Simulation summary

CsFeO2 (Ima2); r2SCAN+U; formation enthalpy: -1.78 eV per atom